[r2SCAN+rVV10] Ag(001) on a scheelite-structured PbWO4(101) substrate (remark: this method failed a lab check: a work of adhesion's change between two substrates): separation work = 0.51 J m⁻², effective work of adhesion min(W_sep, 2γ_metal) = 0.51 J m⁻², Young–Dupré contact angle = 127 deg
[r2SCAN+rVV10] rhombohedral BaTiO3(11-20) with a hexagonal Ru(0001) overlayer (remark: this method failed a lab check: work of separation): ideal work of separation (W_sep) = 1.32 J m⁻²